scalar-relativistic r2SCAN run on isolated neutral Be–V atom pair, lowest-energy electronic solution found finished: HOMO energy at 0.7 Å = -2.71 eV, HOMO energy at 0.8 Å = -2.98 eV, HOMO energy at 0.9 Å = -3.33 eV, HOMO energy at 1 Å = -3.70 eV, HOMO energy at 1.1 Å = -4.07 eV, HOMO energy at 1.2 Å = -4.41 eV
r2SCAN+rVV10//rev-vdW-DF2 run on surface reaction Ru(CH3C(CH)C(CH2)CH3)_ads → Ru_ads + CH3C(CH)C(CH2)CH3_ads on Ru(0001) (remark: the same calculation in rev-vdW-DF2 missed its lab check) finished: forward activation barrier from the adsorbed reactant = 0.22 eV
r2SCAN ΔSCF on r2SCAN+rVV10 geometries run on non-crystalline SiO2 carrying 4.1 OH per nm² of surface, Cl atom (in Cl2Si; bonded to Si; one of 2 alike) of reacted SiCl2 (inserted into a surface Si-O bond), adsorption density 0.69 nm⁻² (remark: its lab check passed, but had no case like this; one small patch, and a learned potential made the glass; the surface is metastable, as it has a lower form; other products may be lower) finished: BE(Cl 2p3/2) relative to E_vac of the surface prior to adsorption (single-line experimental calibration) = 205.53 eV
transition-state theory on r2SCAN+rVV10 run on molybdenum (110) surface with an ordered (2×1) oxygen adlayer in three-fold hollows at half-monolayer coverage, HfCl4 adsorbed, 1.12 nm² periodic slab model (remark: not checked against measurements) finished: E_a(molecular desorption, 250 °C) in the Arrhenius rate law = 2.34 eV, log10 of the prefactor of molecular desorption in s⁻¹ at 250 °C = 16.8, 150 °C rate constant for desorption as the intact molecule, as log10(k/s⁻¹) = -11.1, 250 °C rate constant for desorption as the intact molecule, as log10(k/s⁻¹) = -5.8, 350 °C rate constant for desorption as the intact molecule, as log10(k/s⁻¹) = -2.2, 450 °C rate constant for desorption as the intact molecule, as log10(k/s⁻¹) = 0.4
PBEsol on HSE06+D3(BJ) geometries run on amorphous HfO2 on monolayer WSe2, Se vacancy (charge -1; spin moment 1 μB; 1.6 Å into the monolayer WSe2 from the interface; nearest its centre are W at 2.4 Å, W at 2.5 Å and W at 2.6 Å) in a stack (remark: atoms' shifts narrowly missed their lab check; one small model of the interface) finished: initial-state contribution to the defect-induced W 4f binding-energy shift of an atom 2.4 Å from the defect's center = -0.40 eV, initial-state contribution to the defect-induced W 4f binding-energy shift of an atom 2.5 Å from the defect's center = -0.62 eV, initial-state contribution to the defect-induced W 4f binding-energy shift of an atom 2.6 Å from the defect's center = -0.54 eV, defect-induced ΔE_B(Se 3d) (initial state, averaged over 2 atoms 3.1 Å from the defect center) = -0.31 eV, defect-induced ΔE_B(Se 3d) (initial state, averaged over 2 atoms 3.2 Å from the defect center) = -0.32 eV, defect-induced ΔE_B(Se 3d) (initial state, averaged over 2 atoms 3.3 Å from the defect center) = -0.32 eV
PBEsol on HSE06 geometries run on m-hafnium dioxide, F_i-Al_Hf complex, charge -1, spin 1/2, about C1 symmetry, nucleus: Hf with 8 O at 2.04 to 2.33 Å, 2.22 Å from the atom with the most spin (remark: this charge is never the stable one) finished: site spin magnetisation (Voronoi-cell integration) = -0.010 electrons
r2SCAN-D4//PBE0-D3(BJ) run on the gas-phase reaction GaCl3(NHMe2) → GaCl3 + HNMe2 (remark: this method missed its lab check) finished: BDE at 298 K = 156.4 kJ mol⁻¹
r2SCAN+rVV10 run on w-AlN:(Ti,C) with Ti substituting 4.17% of cations and C substituting 4.17% of anions, unstressed, disorder represented by a single Al46Ti2C2N46 quasirandom cell finished: average Born effective charge of C perpendicular to the c axis = -2.19 e, average cc component of the Born effective charge tensor of C = -3.78 e